Computed values

When ZnSi2PN5 [Cm] (temperature: 300, grain: 20) is calculated with Boltzmann equation in r2SCAN, the direction-averaged lattice contribution to the thermal conductivity at 300 K from Boltzmann transport theory at the r2SCAN level is 47.74 W/m·K, the worst-direction phonon thermal conductivity k_ph at 300 K (Boltzmann transport, r2SCAN) is 34.73 W/m·K, the ratio of κ_L in the most conductive direction to that in the least conductive at 300 K (Boltzmann transport, r²SCAN) is 1.87, the average relative linewidth ⟨Γ/ω⟩ at 300 K from the r2SCAN phonon Boltzmann equation is 0.51 %, the fractional contribution of intermode tunnelling to κ_ph at T = 300 K from the phonon Boltzmann equation in r2SCAN is 0.25 % and the isotropically averaged lattice contribution to the thermal conductivity for a crystallite size of 20 nm at 300 K (DFT, r2SCAN) is 10.8 W/m·K. We ran Boltzmann equation in r2SCAN+rVV10 on MgIn2Se2I2 [R-3m] (temperature: 300) and found that its direction-averaged lattice contribution to the thermal conductivity at 300 K from Boltzmann transport theory at the r2SCAN level is 4.51 W/m·K, its worst-direction phonon thermal conductivity k_ph at 300 K (Boltzmann transport, r2SCAN) is 0.59 W/m·K, its κ_L,max/κ_L,min (r2SCAN+vdW, 300 K) is 10.9, its mean fractional phonon linewidth ⟨Γ/ω⟩ at T = 300 K from vdW-corrected r²SCAN is 2.7 % and its fractional contribution of intermode tunnelling to κ_ph at T = 300 K from the phonon Boltzmann equation in r2SCAN is 1.00 %. When MgGa2N2 [R-3m] (temperature: 300) is calculated with Boltzmann equation in r2SCAN, the direction-averaged lattice contribution to the thermal conductivity at 300 K from Boltzmann transport theory at the r2SCAN level is 23.02 W/m·K, the minimum over directions of the r2SCAN lattice thermal conductivity (LTC) at 300 K is 23.0 W/m·K, the lattice thermal conductivity anisotropy κ_max/κ_min at 300 K (r2SCAN) is 1, the mean relative phonon linewidth at 300 K (r2SCAN) is 1.4 % and the fractional contribution of intermode tunnelling to κ_ph at T = 300 K from the phonon Boltzmann equation in r2SCAN is 0.72 %. When Li2BeSiS4 [I-42m] (temperature: 300) is calculated with Boltzmann equation in r2SCAN, the direction-averaged lattice contribution to the thermal conductivity at 300 K from Boltzmann transport theory at the r2SCAN level is 27.39 W/m·K, the minimum over directions of the r2SCAN lattice thermal conductivity (LTC) at 300 K is 14.6 W/m·K, the ratio of κ_L in the most conductive direction to that in the least conductive at 300 K (Boltzmann transport, r²SCAN) is 2.30, the average relative linewidth ⟨Γ/ω⟩ at 300 K from the r2SCAN phonon Boltzmann equation is 0.77 % and the fractional contribution of intermode tunnelling to κ_ph at T = 300 K from the phonon Boltzmann equation in r2SCAN is 0.61 %. We ran Boltzmann equation in r2SCAN on LuMgGaO4 [R3m] (temperature: 300) and found that its direction-averaged lattice contribution to the thermal conductivity at 300 K from Boltzmann transport theory at the r2SCAN level is 15.86 W/m·K, its minimum over directions of the r2SCAN lattice thermal conductivity (LTC) at 300 K is 14.5 W/m·K, its ratio of κ_L in the most conductive direction to that in the least conductive at 300 K (Boltzmann transport, r²SCAN) is 1.14, its average relative linewidth ⟨Γ/ω⟩ at 300 K from the r2SCAN phonon Boltzmann equation is 2.34 % and its fractional contribution of intermode tunnelling to κ_ph at T = 300 K from the phonon Boltzmann equation in r2SCAN is 1.78 %. We ran Boltzmann equation in r2SCAN+rVV10 on TaOBr2 [C2/m] (temperature: 300) and found that its direction-averaged lattice contribution to the thermal conductivity at 300 K from Boltzmann transport theory at the r2SCAN level is 9.35 W/m·K, its worst-direction phonon thermal conductivity k_ph at 300 K (Boltzmann transport, r2SCAN) is 0.88 W/m·K, its κ_L,max/κ_L,min (r2SCAN+vdW, 300 K) is 16.4, its mean fractional phonon linewidth ⟨Γ/ω⟩ at T = 300 K from vdW-corrected r²SCAN is 1.5 % and its fractional contribution of intermode tunnelling to κ_ph at T = 300 K from the phonon Boltzmann equation in r2SCAN is 2.00 %. We ran Boltzmann equation in r2SCAN+rVV10 on CuAu3Ga2Al2Te8 [P-4] (temperature: 300) and found that its direction-averaged lattice contribution to the thermal conductivity at 300 K from Boltzmann transport theory at the r2SCAN level is 0.38 W/m·K, its worst-direction phonon thermal conductivity k_ph at 300 K (Boltzmann transport, r2SCAN) is 0.33 W/m·K, its ratio of κ_L in the most conductive direction to that in the least conductive at 300 K (Boltzmann transport, r²SCAN) is 1.22 and its average relative linewidth ⟨Γ/ω⟩ at 300 K from the r2SCAN phonon Boltzmann equation is 7.21 %. We ran Boltzmann equation in r2SCAN on MgB2O4 [I-4] (temperature: 300) and found that its direction-averaged lattice contribution to the thermal conductivity at 300 K from Boltzmann transport theory at the r2SCAN level is 8.57 W/m·K, its worst-direction phonon thermal conductivity k_ph at 300 K (Boltzmann transport, r2SCAN) is 7.06 W/m·K, its ratio of κ_L in the most conductive direction to that in the least conductive at 300 K (Boltzmann transport, r²SCAN) is 1.32, its average relative linewidth ⟨Γ/ω⟩ at 300 K from the r2SCAN phonon Boltzmann equation is 5.04 % and its fractional contribution of intermode tunnelling to κ_ph at T = 300 K from the phonon Boltzmann equation in r2SCAN is 6.00 %. We ran Boltzmann equation in r2SCAN on ordered Mg0.5Cd0.5Se0.25S0.75 [R3m] (temperature: 300) and found that its direction-averaged lattice contribution to the thermal conductivity at 300 K from Boltzmann transport theory at the r2SCAN level is 6.72 W/m·K, its minimum over directions of the r2SCAN lattice thermal conductivity (LTC) at 300 K is 3.66 W/m·K, its lattice thermal conductivity anisotropy κ_max/κ_min at 300 K (r2SCAN) is 2.3, its mean relative phonon linewidth at 300 K (r2SCAN) is 1.4 % and its fractional contribution of intermode tunnelling to κ_ph at T = 300 K from the phonon Boltzmann equation in r2SCAN is 2.62 %. When BaNiC2 [P4_1] (temperature: 300) is calculated with Boltzmann equation in r2SCAN+rVV10, the direction-averaged lattice contribution to the thermal conductivity at 300 K from Boltzmann transport theory at the r2SCAN level is 2.64 W/m·K, the worst-direction phonon thermal conductivity k_ph at 300 K (Boltzmann transport, r2SCAN) is 2.21 W/m·K, the ratio of κ_L in the most conductive direction to that in the least conductive at 300 K (Boltzmann transport, r²SCAN) is 1.59, the average relative linewidth ⟨Γ/ω⟩ at 300 K from the r2SCAN phonon Boltzmann equation is 4.59 % and the fractional contribution of intermode tunnelling to κ_ph at T = 300 K from the phonon Boltzmann equation in r2SCAN is 9.75 %. We ran Boltzmann equation in r2SCAN+rVV10 on Be3SiAs2Te2 [P-4m2] (temperature: 300, grain: 100) and found that its direction-averaged lattice contribution to the thermal conductivity at 300 K from Boltzmann transport theory at the r2SCAN level is 67.07 W/m·K, its worst-direction phonon thermal conductivity k_ph at 300 K (Boltzmann transport, r2SCAN) is 42.86 W/m·K, its ratio of κ_L in the most conductive direction to that in the least conductive at 300 K (Boltzmann transport, r²SCAN) is 1.85, its average relative linewidth ⟨Γ/ω⟩ at 300 K from the r2SCAN phonon Boltzmann equation is 0.21 %, its fractional contribution of intermode tunnelling to κ_ph at T = 300 K from the phonon Boltzmann equation in r2SCAN is 0.07 % and its κ_l,avg at T = 300 K and grain size d = 100 nm from r²SCAN Boltzmann transport calculations is 21.90 W/m·K. When chalcopyrite Ga0.5Al0.5P (temperature: 300, grain: 20) is calculated with Boltzmann equation in r2SCAN, the direction-averaged lattice contribution to the thermal conductivity at 300 K from Boltzmann transport theory at the r2SCAN level is 45.65 W/m·K, the worst-direction phonon thermal conductivity k_ph at 300 K (Boltzmann transport, r2SCAN) is 45.19 W/m·K, the ratio of κ_L in the most conductive direction to that in the least conductive at 300 K (Boltzmann transport, r²SCAN) is 1.03, the average relative linewidth ⟨Γ/ω⟩ at 300 K from the r2SCAN phonon Boltzmann equation is 0.46 %, the fractional contribution of intermode tunnelling to κ_ph at T = 300 K from the phonon Boltzmann equation in r2SCAN is 0.50 % and the isotropically averaged lattice contribution to the thermal conductivity for a crystallite size of 20 nm at 300 K (DFT, r2SCAN) is 5.3 W/m·K. We ran Boltzmann equation in r2SCAN on FeSi-type osmium monosilicide (temperature: 300) and found that its direction-averaged lattice contribution to the thermal conductivity at 300 K from Boltzmann transport theory at the r2SCAN level is 17.08 W/m·K, its worst-direction phonon thermal conductivity k_ph at 300 K (Boltzmann transport, r2SCAN) is 17.08 W/m·K, its ratio of κ_L in the most conductive direction to that in the least conductive at 300 K (Boltzmann transport, r²SCAN) is 1.00, its average relative linewidth ⟨Γ/ω⟩ at 300 K from the r2SCAN phonon Boltzmann equation is 0.50 % and its fractional contribution of intermode tunnelling to κ_ph at T = 300 K from the phonon Boltzmann equation in r2SCAN is 0.00 %. When zinc silicate-II (temperature: 300) is calculated with Boltzmann equation in r2SCAN, the direction-averaged lattice contribution to the thermal conductivity at 300 K from Boltzmann transport theory at the r2SCAN level is 10.46 W/m·K, the worst-direction phonon thermal conductivity k_ph at 300 K (Boltzmann transport, r2SCAN) is 10.19 W/m·K, the ratio of κ_L in the most conductive direction to that in the least conductive at 300 K (Boltzmann transport, r²SCAN) is 1.08, the average relative linewidth ⟨Γ/ω⟩ at 300 K from the r2SCAN phonon Boltzmann equation is 1.31 % and the fractional contribution of intermode tunnelling to κ_ph at T = 300 K from the phonon Boltzmann equation in r2SCAN is 2.51 %. We ran Boltzmann equation in r2SCAN+rVV10 on LiBSe2 [P-4m2] (temperature: 300, grain: 20) and found that its direction-averaged lattice contribution to the thermal conductivity at 300 K from Boltzmann transport theory at the r2SCAN level is 31.78 W/m·K, its worst-direction phonon thermal conductivity k_ph at 300 K (Boltzmann transport, r2SCAN) is 15.35 W/m·K, its ratio of κ_L in the most conductive direction to that in the least conductive at 300 K (Boltzmann transport, r²SCAN) is 2.61, its average relative linewidth ⟨Γ/ω⟩ at 300 K from the r2SCAN phonon Boltzmann equation is 0.80 %, its fractional contribution of intermode tunnelling to κ_ph at T = 300 K from the phonon Boltzmann equation in r2SCAN is 0.00 % and its average lattice thermal conductivity at 300 K for a grain size of 20 nm (r2SCAN+rVV10) is 8.2 W/m·K. When zinc tin nitride [Pmc2_1] (temperature: 300, grain: 20) is calculated with Boltzmann equation in r2SCAN, the direction-averaged lattice contribution to the thermal conductivity at 300 K from Boltzmann transport theory at the r2SCAN level is 53.64 W/m·K, the worst-direction phonon thermal conductivity k_ph at 300 K (Boltzmann transport, r2SCAN) is 47.32 W/m·K, the ratio of κ_L in the most conductive direction to that in the least conductive at 300 K (Boltzmann transport, r²SCAN) is 1.31, the average relative linewidth ⟨Γ/ω⟩ at 300 K from the r2SCAN phonon Boltzmann equation is 0.40 %, the fractional contribution of intermode tunnelling to κ_ph at T = 300 K from the phonon Boltzmann equation in r2SCAN is 0.00 % and the isotropically averaged lattice contribution to the thermal conductivity for a crystallite size of 20 nm at 300 K (DFT, r2SCAN) is 9 W/m·K. When CsHgAlSe3 [C2/c] (temperature: 300) is calculated with Boltzmann equation in r2SCAN, the direction-averaged lattice contribution to the thermal conductivity at 300 K from Boltzmann transport theory at the r2SCAN level is 0.41 W/m·K, the worst-direction phonon thermal conductivity k_ph at 300 K (Boltzmann transport, r2SCAN) is 0.30 W/m·K, the ratio of κ_L in the most conductive direction to that in the least conductive at 300 K (Boltzmann transport, r²SCAN) is 2.00, the mean relative phonon linewidth at 300 K (r2SCAN) is 3.8 % and the relative coherence contribution to the lattice thermal conductivity at 300 K (r2SCAN) is 30 %. We ran Boltzmann equation in r2SCAN on Hf4Zr6Co9AuSn2Bi8 [P-4] (temperature: 300) and found that its direction-averaged lattice contribution to the thermal conductivity at 300 K from Boltzmann transport theory at the r2SCAN level is 7.05 W/m·K, its worst-direction phonon thermal conductivity k_ph at 300 K (Boltzmann transport, r2SCAN) is 6.32 W/m·K, its ratio of κ_L in the most conductive direction to that in the least conductive at 300 K (Boltzmann transport, r²SCAN) is 1.35 and its average relative linewidth ⟨Γ/ω⟩ at 300 K from the r2SCAN phonon Boltzmann equation is 0.60 %. We ran Boltzmann equation in r2SCAN on BaGa4Te7 [Pmn2_1] (temperature: 300) and found that its direction-averaged lattice contribution to the thermal conductivity at 300 K from Boltzmann transport theory at the r2SCAN level is 0.58 W/m·K, its worst-direction phonon thermal conductivity k_ph at 300 K (Boltzmann transport, r2SCAN) is 0.38 W/m·K, its ratio of κ_L in the most conductive direction to that in the least conductive at 300 K (Boltzmann transport, r²SCAN) is 1.87, its mean relative phonon linewidth at 300 K (r2SCAN) is 2.2 % and its relative coherence contribution to the lattice thermal conductivity at 300 K (r2SCAN) is 19 %. We ran Boltzmann equation in r2SCAN+rVV10 on Te3S [P3121] (temperature: 300) and found that its direction-averaged lattice contribution to the thermal conductivity at 300 K from Boltzmann transport theory at the r2SCAN level is 1.20 W/m·K, its worst-direction phonon thermal conductivity k_ph at 300 K (Boltzmann transport, r2SCAN) is 0.92 W/m·K, its ratio of κ_L in the most conductive direction to that in the least conductive at 300 K (Boltzmann transport, r²SCAN) is 1.93, its average relative linewidth ⟨Γ/ω⟩ at 300 K from the r2SCAN phonon Boltzmann equation is 2.32 % and its fractional contribution of intermode tunnelling to κ_ph at T = 300 K from the phonon Boltzmann equation in r2SCAN is 9.18 %. When SrZn2As2 [P-3m1] (temperature: 300) is calculated with Boltzmann equation in r2SCAN, the direction-averaged lattice contribution to the thermal conductivity at 300 K from Boltzmann transport theory at the r2SCAN level is 5.01 W/m·K, the worst-direction phonon thermal conductivity k_ph at 300 K (Boltzmann transport, r2SCAN) is 3.28 W/m·K, the ratio of κ_L in the most conductive direction to that in the least conductive at 300 K (Boltzmann transport, r²SCAN) is 1.79, the average relative linewidth ⟨Γ/ω⟩ at 300 K from the r2SCAN phonon Boltzmann equation is 2.08 % and the fractional contribution of intermode tunnelling to κ_ph at T = 300 K from the phonon Boltzmann equation in r2SCAN is 2.36 %. When Ra2SiSb4 [I-42d] (temperature: 300) is calculated with Boltzmann equation in r2SCAN, the direction-averaged lattice contribution to the thermal conductivity at 300 K from Boltzmann transport theory at the r2SCAN level is 0.54 W/m·K, the worst-direction phonon thermal conductivity k_ph at 300 K (Boltzmann transport, r2SCAN) is 0.49 W/m·K, the ratio of κ_L in the most conductive direction to that in the least conductive at 300 K (Boltzmann transport, r²SCAN) is 1.18, the average relative linewidth ⟨Γ/ω⟩ at 300 K from the r2SCAN phonon Boltzmann equation is 3.20 % and the fractional contribution of intermode tunnelling to κ_ph at T = 300 K from the phonon Boltzmann equation in r2SCAN is 18.65 %. We ran Boltzmann equation in r2SCAN on Cu3TaTe4 [P-43m] (temperature: 300) and found that its direction-averaged lattice contribution to the thermal conductivity at 300 K from Boltzmann transport theory at the r2SCAN level is 4.42 W/m·K, its worst-direction phonon thermal conductivity k_ph at 300 K (Boltzmann transport, r2SCAN) is 4.42 W/m·K, its ratio of κ_L in the most conductive direction to that in the least conductive at 300 K (Boltzmann transport, r²SCAN) is 1.00, its average relative linewidth ⟨Γ/ω⟩ at 300 K from the r2SCAN phonon Boltzmann equation is 1.27 % and its fractional contribution of intermode tunnelling to κ_ph at T = 300 K from the phonon Boltzmann equation in r2SCAN is 0.98 %. When ScNb3O6 [P6_322] (temperature: 300) is calculated with Boltzmann equation in r2SCAN, the direction-averaged lattice contribution to the thermal conductivity at 300 K from Boltzmann transport theory at the r2SCAN level is 25.88 W/m·K, the worst-direction phonon thermal conductivity k_ph at 300 K (Boltzmann transport, r2SCAN) is 11.62 W/m·K, the ratio of κ_L in the most conductive direction to that in the least conductive at 300 K (Boltzmann transport, r²SCAN) is 2.84, the average relative linewidth ⟨Γ/ω⟩ at 300 K from the r2SCAN phonon Boltzmann equation is 0.66 % and the fractional contribution of intermode tunnelling to κ_ph at T = 300 K from the phonon Boltzmann equation in r2SCAN is 1.69 %. When AlNbO3 [P-6m2] (temperature: 300) is calculated with Boltzmann equation in r2SCAN, the direction-averaged lattice contribution to the thermal conductivity at 300 K from Boltzmann transport theory at the r2SCAN level is 45.50 W/m·K, the worst-direction phonon thermal conductivity k_ph at 300 K (Boltzmann transport, r2SCAN) is 24.02 W/m·K, the ratio of κ_L in the most conductive direction to that in the least conductive at 300 K (Boltzmann transport, r²SCAN) is 2.34, the average relative linewidth ⟨Γ/ω⟩ at 300 K from the r2SCAN phonon Boltzmann equation is 1.11 % and the fractional contribution of intermode tunnelling to κ_ph at T = 300 K from the phonon Boltzmann equation in r2SCAN is 0.43 %. When MgZnSe2 [Pmc21] (temperature: 300) is calculated with Boltzmann equation in r2SCAN+rVV10, the direction-averaged lattice contribution to the thermal conductivity at 300 K from Boltzmann transport theory at the r2SCAN level is 10.92 W/m·K, the lowest directional κ_L at 300 K (r2SCAN+vdW) is 8.68 W/m·K, the κ_L,max/κ_L,min (r2SCAN+vdW, 300 K) is 1.5, the mean fractional phonon linewidth ⟨Γ/ω⟩ at T = 300 K from vdW-corrected r²SCAN is 0.9 % and the fractional contribution of intermode tunnelling to κ_ph at T = 300 K from the phonon Boltzmann equation in r2SCAN is 3.08 %. We ran Boltzmann equation in r2SCAN on RbAlSi7P2 [P2_1/m] (temperature: 300) and found that its direction-averaged lattice contribution to the thermal conductivity at 300 K from Boltzmann transport theory at the r2SCAN level is 11.51 W/m·K, its minimum over directions of the r2SCAN lattice thermal conductivity (LTC) at 300 K is 2.82 W/m·K, its lattice thermal conductivity anisotropy κ_max/κ_min at 300 K (r2SCAN) is 6.1, its mean relative phonon linewidth at 300 K (r2SCAN) is 0.6 % and its fractional contribution of intermode tunnelling to κ_ph at T = 300 K from the phonon Boltzmann equation in r2SCAN is 2.33 %. In experiments on SnO2 (P42/mnm), the thermal conductivity is 30.3 W/(m K) (ceramic, 311 K, 98% SnO2, bulk density 6.62 g/cm3). We ran Boltzmann equation in r2SCAN on tin dioxide [C2/m] (temperature: 300) and found that its direction-averaged lattice contribution to the thermal conductivity at 300 K from Boltzmann transport theory at the r2SCAN level is 26.16 W/m·K, its mean relative phonon linewidth at 300 K (r2SCAN) is 0.7 % and its fractional contribution of intermode tunnelling to κ_ph at T = 300 K from the phonon Boltzmann equation in r2SCAN is 2.00 %. When TlPbBi2NiNb3O13 [P1] (temperature: 300) is calculated with Boltzmann equation in r2SCAN (remark: without scattering by spins), the direction-averaged lattice contribution to the thermal conductivity at 300 K from Boltzmann transport theory at the r2SCAN level is 1.56 W/m·K, the worst-direction phonon thermal conductivity k_ph at 300 K (Boltzmann transport, r2SCAN) is 1.49 W/m·K and the ratio of κ_L in the most conductive direction to that in the least conductive at 300 K (Boltzmann transport, r²SCAN) is 1.08. When Cu4TiSe4 [P-43m] (temperature: 300) is calculated with Boltzmann equation in r2SCAN, the direction-averaged lattice contribution to the thermal conductivity at 300 K from Boltzmann transport theory at the r2SCAN level is 3.30 W/m·K, the worst-direction phonon thermal conductivity k_ph at 300 K (Boltzmann transport, r2SCAN) is 3.30 W/m·K, the ratio of κ_L in the most conductive direction to that in the least conductive at 300 K (Boltzmann transport, r²SCAN) is 1.00, the average relative linewidth ⟨Γ/ω⟩ at 300 K from the r2SCAN phonon Boltzmann equation is 3.17 % and the fractional contribution of intermode tunnelling to κ_ph at T = 300 K from the phonon Boltzmann equation in r2SCAN is 3.17 %. When CaPt3O6 [Cmmm] (temperature: 300) is calculated with Boltzmann equation in r2SCAN, the direction-averaged lattice contribution to the thermal conductivity at 300 K from Boltzmann transport theory at the r2SCAN level is 42.76 W/m·K, the worst-direction phonon thermal conductivity k_ph at 300 K (Boltzmann transport, r2SCAN) is 35.47 W/m·K, the ratio of κ_L in the most conductive direction to that in the least conductive at 300 K (Boltzmann transport, r²SCAN) is 1.42, the average relative linewidth ⟨Γ/ω⟩ at 300 K from the r2SCAN phonon Boltzmann equation is 0.58 % and the fractional contribution of intermode tunnelling to κ_ph at T = 300 K from the phonon Boltzmann equation in r2SCAN is 0.37 %. We ran Boltzmann equation in r2SCAN+rVV10 on Y3Au3Sb4 [I-43d] (temperature: 300) and found that its direction-averaged lattice contribution to the thermal conductivity at 300 K from Boltzmann transport theory at the r2SCAN level is 1.57 W/m·K, its worst-direction phonon thermal conductivity k_ph at 300 K (Boltzmann transport, r2SCAN) is 1.57 W/m·K, its ratio of κ_L in the most conductive direction to that in the least conductive at 300 K (Boltzmann transport, r²SCAN) is 1.00, its average relative linewidth ⟨Γ/ω⟩ at 300 K from the r2SCAN phonon Boltzmann equation is 1.60 % and its fractional contribution of intermode tunnelling to κ_ph at T = 300 K from the phonon Boltzmann equation in r2SCAN is 9.00 %.